LAK on r²SCAN geometries gives an In atom (bonded to 6 O; 3.86 Å from the defect) at an O vacancy holding one H (charge -1; as H on metal; the missing O was bonded to 2 In and 1 Ga; nearest metals Ga at 1.8 Å, In at 2.2 Å, In at 2.5 Å, Ga at 3.2 Å and In at 3.5 Å) in amorphous InGaZnO4 with a low mass density of 5.24 g cm⁻³ (remark: such values missed their lab check, which had only other elements; a learned potential made the glass; metals trap two of the electrons, and in HSE06 such forms are almost never as stable as charge +1; includes a lasting rearrangement of the glass) a ¹¹⁵In quadrupolar coupling constant C_Q of -139 MHz.